At the HSE06 level, LaNi2O4 (space group C2/c) shows a theoretical band-gap energy of 2.09 eV.
According to r²SCAN+rVV10, Na2AuInI6 (space group R3) has a theoretical band-gap energy of 1.46 eV.
At the HSE06 level, FrPaTe3 (space group Pm-3m) shows a theoretical band-gap energy of 0.85 eV.
According to HSE06, BaSrMgF6 (space group P-31c) has a theoretical band-gap energy of 8.52 eV.